Calculated properties

Formula	Space group	Functional	Formation energy [eV per atom]
Pb$_2$PtPuO$_6$	C2/m, #12	r²SCAN	-1.7